Simulation summary

ωB97M-V/SMD//B3LYP-D4 predicts that the second transition state in the aqueous cleavage of the In-P bond of In(OH)2(H2O)-PH2 (a cluster model of InP) by HF (6 further explicit waters, etchant at 1 mol/L, a path on which the metal first binds the new group; at this point: In-F forms and In-O breaks) has a In-P Wiberg bond order (bond to the leaving group) of 0.41, an intrinsic atomic orbital charge on the central In of 1.45 e, an intrinsic atomic orbital charge on the leaving P of 0.20 e and a In-F Wiberg bond order (forming bond) of 0.14.

ωB97M-V/SMD//B3LYP-D4 predicts that the second intermediate for oxidative attack of aqueous H2O2 on the In-P bond of the InP model cluster In(OH)2(H2O)-PH2 (2 further explicit waters, etchant at 1 mol/L, multistep oxidation; at this point: with the bond whole and a new group other than water on the metal after the oxidant has split) has a In-P Wiberg bond order (bond to the leaving group) of 0.68, an intrinsic atomic orbital charge on the central In of 1.38 e and an intrinsic atomic orbital charge on the leaving P of 0.86 e.